crystal & space group & theory & total magnetic moment per atom [μB per atom] \\
\hline
BaMn(CO$_3$)F$_2$ & #176 & r2SCAN+rVV10 & 0.00 \\